At the CCSD(T)//ωB97X-D3(BJ) level, the gas-phase dissociative electron attachment e⁻ + BMe2 → BMe + CH3⁻ (remark: not checked against measurements) shows a thermodynamic threshold energy at 0 K of 2.99 eV.
According to ωB97X-D3(BJ), gaseous GeH3Me⁺ (doublet, in loosely held pieces, cation of: methylgermane) has a zero-point vibrational energy (ZPVE) of 1.550 eV, a smallest harmonic wavenumber of 112 cm⁻¹ and a highest harmonic frequency ω_max of 4057 cm⁻¹.
According to LDA, wurtzite GaN containing 50 at.% scandium relative to total cations (0% biaxially strained (0001) film, disorder represented by a single Ga24Sc24N48 SQS, concerted polarization flip through the flat-layered hexagonal structure) has a c-axis spontaneous polarization, half the polarization change on switching of 99.4 μC/cm2.
According to HISS + one-dimensional multiphonon theory with HSE06 coupling, interstitial Ir in diamond cubic Si (Fd-3m) (net spin 1 μB at charge 0 and 0 μB at charge -1) (remark: from an extrapolated curve; other routes probably dominate; such values missed their lab check badly, and real capture can be far faster) has a direct multiphonon hole capture cross-section at 300 K, charge state -1 of 1.6e-21 cm².
According to RPBE on r2SCAN geometries, Mo diffusion by exchange with a vacancy in HfN (No. 225) (substitutional on the Hf site, paired with V_Hf) (remark: not checked against measurements; activation energies built on it missed their lab check) has an Em (3D) of 3.86 eV and an energy of the highest solute–vacancy exchange transition state above the lowest-energy solute–vacancy pair of 3.86 eV.
At the r2SCAN+rVV10 level, the reaction [C4H7O2]* + Ru(tmm)(CO)3 → [C4H7O2]Ru(tmm)(CO)2* + CO (Ru(tmm)(CO)3 = tricarbonyl(trimethylenemethane)ruthenium) at a full inhibitor layer of butanoic acid (bound by nPrCOOH + NH2* → C4H7O2* + NH3; 4.3 per nm²) on amorphous Si3N4 with 4.3 NH2 and 4.3 NH per nm² (1.16 nm² cell) (remark: one patch of a glass that a learned potential made; the slab has a lower form) shows a partial charge of the reacting O atom at the transition state from Bader analysis of -1.23 e, a partial charge of the reacting Ru atom at the transition state from Bader analysis of 0.88 e and a partial charge of the reacting C atom at the transition state from Bader analysis of 1.18 e.
At the r2SCAN+rVV10 level, the ligand transfer F* + SiCl2(CH3)2 → Cl* + SiFCl(CH3)2, which hands Cl to a top Y atom (originally bonded to 8 F) on YF3(010) surface (1.66 nm² supercell) (remark: the saddle covers only a later part of the step) shows a chlorine-yttrium distance in the transition-state geometry, for the bond that forms of 2.61 angstrom, a silicon-fluorine distance in the transition-state geometry, for the bond that forms of 1.70 angstrom, a silicon-chlorine distance in the transition-state geometry, for the bond that breaks of 2.88 angstrom, a r‡(F-Y), shorter of two cleaved bonds of 2.35 angstrom, a r‡(F-Y), longer of two cleaved bonds of 2.84 angstrom and a lower bound on the imaginary frequency of the transition state of 29 cm⁻¹.
At the RPBE level, the Σ37 (610)[001] symmetric tilt grain boundary in bcc Mo (remark: not checked against measurements) shows a work of separation of the interface of 4.28 J m-2.